Computed values

1. HfO2 (Pca21), F on O's site next to Sc on Hf's site, charge -1, spin 1/2, on the O site with 3 Hf at a mean 2.10 Å, about C1 symmetry, nucleus: Sc with 6 O at 2.11 to 2.36 Å and 1 F at 2.14 Å, part of the defect, 3.89 Å from the atom with the most spin: PBEsol on HSE06 geometries (remark: not checked against measurements; this charge is never the stable one; the electron may be partly the host's own) e²qQ/h of ⁴⁵Sc 13.2 MHz
2. HZO (HfZrO$_{4}$) (Pc), N–Sc complex ($\mathrm{N_{O}}$–$\mathrm{Sc_{Hf}}$), polar orthorhombic phase, Hf and Zr in alternate (001) planes, charge +1, spin 1/2, on the O site with 2 Hf and 1 Zr at a mean 2.11 Å, about C1 symmetry, nucleus: Sc with 6 O at 2.00 to 2.27 Å and 1 N at 2.08 Å, part of the defect, 2.08 Å from the atom with the most spin: r2SCAN on HSE06 geometries (remark: not checked against measurements) e²qQ/h of ⁴⁵Sc 24.6 MHz